Simulation summary

crystal  symmetry  case  method  remark  result
alpha-Al2O3  R-3c  interstitial Ag, charge +2, spin 1/2, about Ci symmetry, nucleus: Al with 6 O at 1.80 to 2.10 Å, 2.87 Å from the atom with the most spin, mean of 2 alike  PBEsol on HSE06 geometries  -  ²⁷Al C_Q -2.51 MHz; ∫(ρ↑ − ρ↓) dV over the atom's Voronoi cell -0.002 electrons
the aqueous cleavage of the Si-O bond of SiF3-OSiH3 (a cluster model of SiO2) by H3PO4  -  2 further explicit waters, etchant at 1 mol/L, an alternative to the lowest path found, associative path  PBE0-D3(BJ)/SMD//B3LYP-D4  this method missed its lab check  activation free energy at 25 °C (largest rise from the reactants or any earlier minimum) 53.1 kJ/mol